Computed values

* Mo₂LaLiO₈ (space group I4̄): SevenNet-0 (machine-learned potential) cell volume per atom 14.0 Å³/atom
* ZrSSe (space group P3m1): PBE+D3(BJ) formation enthalpy -1.50 eV atom⁻¹